Computed values

| crystal | symmetry | system | theory | ionization energy [eV] |
|---|---|---|---|---|
| Ge1 Li2 O3 | Cmc2_1 | (100) surface, 14.4 Å thin film | DFT-PBE | 6.2 |